Computed values

We ran DFT-PBEsol on monoclinic Co4SiGe [P21/m] and found that its electronic density of states near the Fermi level (within about 0.4 eV) is 1.026 states/eV per atom, its near-EF spin polarization is -8.59 % and its largest atomic spin magnetic moment is 0.371 Bohr magnetons.
When the (010) surface of orthorhombic WMo [Cmmm] (4.5 Å film) is calculated with DFT-r2SCAN, the electronic density of states near the Fermi level (within about 0.2 eV) is 0.977 states/eV per atom.
When Sn at the Al position (next to 3 Al, 3 Cu, 3 Ni and 1 Pt) in rhombohedral PtNiCuAl3 [R3m] (1 in 12) is calculated with DFT-PBEsol, the electronic density of states near the Fermi level (within about 0.4 eV) is 0.494 states/eV per atom.
We ran DFT-r2SCAN on the (11-20) surface of HfMoN2 [P-6m2] (4.4 Å film) and found that its electronic density of states near the Fermi level (within about 0.2 eV) is 0.688 states/eV per atom.
When the (100) surface of orthorhombic LiYAlSi2 [Imm2] (6.0 Å film) is calculated with DFT-PBE, the electronic density of states near the Fermi level (within about 0.2 eV) is 0.532 states/eV per atom.
We ran DFT-PBEsol on CuPt-ordered In2PAs [R3m] and found that its unit-cell parameter a is 4.229 Å and its unit-cell parameter c is 20.77 Å.
When Ga substituting for Si in 3C-SiC [F-43m] (1 in 16) is calculated with DFT-r2SCAN, the ΔE_sub is 2.6 eV.
We ran DFT-PBE on Co2AlFe [P4/mmm] and found that its density ρ is 7.195 g cm⁻³, its nearest-neighbor distance averaged over all atoms is 2.469 Å, its average distance from Fe to its 8 nearest neighbors is 2.469 Å and its average distance from Al to its 8 nearest neighbors is 2.469 Å.
When ScIn2GaO6 [R3] is calculated with MS2 (remark: doubtful: it includes the strain energy of another functional's geometry), the energy relative to the composition-weighted average of ScIn3O6 and ScGa3O6 in their R3 forms is 13.48 meV/atom.
When the (100) surface of monoclinic tetratantalum hafnium pentacarbide [C2/m] (18.2 Å film) is calculated with AM05, the electronic density of states near the Fermi level (within about 0.2 eV) is 0.325 states/eV per atom.
We ran DFT-r2SCAN on the (111) surface of cubic argentous oxide [Pn-3m] (10.9 Å film) and found that its nearest-neighbor distance averaged over all atoms is 2.059 Å, its z_max − z_min of the slab's atomic positions is 9.559 Å and its smallest interatomic separation is 2.028 Å.
When Nb at the Zr position in rock salt zirconium mononitride [Fm-3m] (6.25% Nb) is calculated with DFT-PBE, the unit-cell parameter a is 4.585 Å, the doped-site bond distance d_avg, averaged over the 6 nearest neighbours is 2.299 Å and the volumetric strain based on volume per atom is -0.731 %.
We ran DFT-PBE on a neutral vacancy on the Al sublattice in hexagonal AgAl [P-6m2] (36-atom cell, Al-rich) (remark: doubtful: it includes the strain energy of another functional's geometry) and found that its ΔEf is -0.2 eV.
We ran PET-MAD-S 1.6 (machine-learned potential) on a neutral Ge vacancy in GeSb2Se4 [R3m] (28-atom cell, from the pure elements) (remark: doubtful: it includes the strain energy of another functional's geometry) and found that its ΔEf is 1.2 eV.
We ran DFT-PBEsol on monoclinic zirconium titanate [P21/m] and found that its volume per atom is 11 Å3/atom.
We ran WC on neutral interstitial Al in orthorhombic Hf2Al3 [Fdd2] (30-atom cell) and found that its electronic density of states near the Fermi level (within about 0.4 eV) is 0.438 states/eV per atom.